Simulation summary

At the r2SCAN level, SnPdRh (space group #62) shows a r2SCAN plasma frequency of 4.17 eV, a ρ(300 K) for 8 nm × 8 nm wire from r2SCAN of 32.7 μΩ·cm, an electrical resistivity due to phonon scattering at 77 K, calculated with Ziman's formula and the r2SCAN functional of 5.49 μΩ·cm, a Drude relaxation time at 300 K (r2SCAN) of 10.1 fs, a temperature coefficient of resistivity (TCR) due to electron-phonon scattering at 300 K, calculated with r2SCAN of 0.348 % per K and a ratio of the resistivity along the least conductive direction to that along the most conductive of 1.49.
At the r²SCAN+U level, Cr2GeTeO8 (space group #65) shows a shear modulus of 125 GPa and a modulus of elasticity of 317 GPa.
According to r²SCAN+rVV10, Ca2LaZn (space group Cmcm) (remark: the magnetic order is undecided) has a largest atomic magnetic moment of 0.14 Bohr magnetons, a Js of 0.04 T and an absolute spin polarisation at the Fermi level of 48 %.
According to r²SCAN+rVV10, Ru2W (space group #141) has an incompressibility of 336 GPa.
According to r²SCAN+rVV10, LaLiCl4 (space group #88) has a net spin moment of 0.0 μ_B/atom.
According to r²SCAN+rVV10, Mo3MgS4 (space group #2) has a net spin moment of 0.0 μ_B/atom.
According to HSE06, YAlGeO5 (space group Pbam) has a calculated minimum direct energy gap of 5.95 eV and a calculated electronic band gap Eg with SOC included of 5.95 eV.
At the anisotropic Eliashberg theory in r²SCAN level, CuGePSe (space group #160) shows an anisotropic Migdal–Eliashberg critical temperature Tc (r²SCAN, SOC-corrected where applicable) of 0.0 K.